Task: estimate the HSE result for a neutral Ru antisite on the Cu site (site 1 of 8) in RuCu8Al3 (space group P3m1, No. 156) (relative to the pure elements, supercell of 36 atoms) (remark: doubtful: it includes the strain energy of another functional's geometry).
Answer: defect formation energy 0.20 eV

Q: What does HSE give for a neutral missing Al atom (5-fold site) in La2Ag4ZnAl3 (space group C222, No. 21) (relative to the pure elements, supercell of 30 atoms) (remark: doubtful: it includes the strain energy of another functional's geometry)?
A: The defect formation energy is 1.10 eV.

Task: estimate the HSE result for a neutral missing W atom (site 2 of 2) in TaNb3W2C3 (space group P3m1, No. 156) (relative to the pure elements, supercell of 36 atoms) (remark: doubtful: it includes the strain energy of another functional's geometry).
Answer: defect formation energy 3.91 eV

Q: What does PET-OMat-S (machine-learned potential) give for a neutral Sn vacancy (6-fold site) in La2Ag2Sn3 (space group P21/m) (28-atom cell, from the pure elements)?
A: The defect formation energy is 1.88 eV.